## gaseous NHBr, name: bromohydridonitrogen
binary-encounter-Bethe (BEB) theory on G0W0 levels//ωB97X-D3(BJ) results
remark: not checked against measurements
electron energy E_max at peak ionization cross section: 70 eV

## gaseous BH2(NH2), name: aminoborane
binary-encounter-Bethe (BEB) theory on G0W0 levels//ωB97X-D3(BJ) results
remark: not checked against measurements
electron energy E_max at peak ionization cross section: 74 eV

## gaseous GeF4(SMe2), name: (dimethyl sulfide)tetrafluorogermanium
binary-encounter-Bethe (BEB) theory on G0W0 levels//ωB97X-D3(BJ) results
remark: not checked against measurements
electron energy E_max at peak ionization cross section: 91 eV

## gaseous Zn(OH)(iPr-amd), name: (N,N'-diisopropylacetamidinato)(hydroxo)zinc
binary-encounter-Bethe (BEB) theory on G0W0 levels//ωB97X-D3(BJ) results
remark: not checked against measurements
electron energy E_max at peak ionization cross section: 80 eV

## gaseous AlH(vinyl), name: hydrido(vinyl)aluminium
binary-encounter-Bethe (BEB) theory on G0W0 levels//ωB97X-D3(BJ) results
remark: not checked against measurements
electron energy E_max at peak ionization cross section: 60 eV

## gaseous Sn(OMe)4, name: tetramethoxotin
binary-encounter-Bethe (BEB) theory on G0W0 levels//ωB97X-D3(BJ) results
remark: not checked against measurements
electron energy E_max at peak ionization cross section: 81 eV

## gaseous InH2(PH3), name: dihydrido(phosphine)indium
binary-encounter-Bethe (BEB) theory on G0W0 levels//ωB97X-D3(BJ) results
remark: not checked against measurements
electron energy E_max at peak ionization cross section: 62 eV

## gaseous SiEtF2, name: ethyldifluorosilicon
binary-encounter-Bethe (BEB) theory on G0W0 levels//ωB97X-D3(BJ) results
remark: not checked against measurements
electron energy E_max at peak ionization cross section: 85 eV

## gaseous AlMe2(OtBu), name: (tert-butoxo)dimethylaluminium
binary-encounter-Bethe (BEB) theory on G0W0 levels//ωB97X-D3(BJ) results
remark: not checked against measurements
electron energy E_max at peak ionization cross section: 72 eV

## gaseous APTES, name: (3-aminopropyl)triethoxysilane
binary-encounter-Bethe (BEB) theory on G0W0 levels//ωB97X-D3(BJ) results
remark: not checked against measurements
electron energy E_max at peak ionization cross section: 77 eV

## gaseous TeMePh, name: methyl(phenyl)tellurium
binary-encounter-Bethe (BEB) theory on Hartree-Fock orbitals with an ωB97M-V threshold results
remark: not checked against measurements
electron energy E_max at peak ionization cross section: 67 eV

## gaseous OCH2CF3, name: 2,2,2-trifluoroethoxyl radical
binary-encounter-Bethe (BEB) theory on G0W0 levels//ωB97X-D3(BJ) results
remark: not checked against measurements
electron energy E_max at peak ionization cross section: 108 eV

## gaseous Mg(OH)(hfac), name: (hexafluoroacetylacetonato)(hydroxo)magnesium
binary-encounter-Bethe (BEB) theory on G0W0 levels//ωB97X-D3(BJ) results
remark: not checked against measurements
electron energy E_max at peak ionization cross section: 102 eV

## gaseous SeCl(OtBu), name: (tert-butoxo)chloroselenium
binary-encounter-Bethe (BEB) theory on G0W0 levels//ωB97X-D3(BJ) results
remark: not checked against measurements
electron energy E_max at peak ionization cross section: 72 eV

## gaseous PbI4, name: lead tetraiodide
binary-encounter-Bethe (BEB) theory on G0W0 levels//ωB97X-D3(BJ) results
remark: not checked against measurements; too low, as an outer core shell is left out
electron energy E_max at peak ionization cross section: 52 eV

## gaseous ZnEtBr, name: bromo(ethyl)zinc
binary-encounter-Bethe (BEB) theory on G0W0 levels//ωB97X-D3(BJ) results
remark: not checked against measurements
electron energy E_max at peak ionization cross section: 72 eV

## gaseous Te(vinyl)2, name: divinyltellurium
binary-encounter-Bethe (BEB) theory on G0W0 levels//ωB97X-D3(BJ) results
remark: not checked against measurements
electron energy E_max at peak ionization cross section: 63 eV

## gaseous Si(CF3)F, name: fluoro(trifluoromethyl)silicon
binary-encounter-Bethe (BEB) theory on G0W0 levels//ωB97X-D3(BJ) results
remark: not checked against measurements
electron energy E_max at peak ionization cross section: 104 eV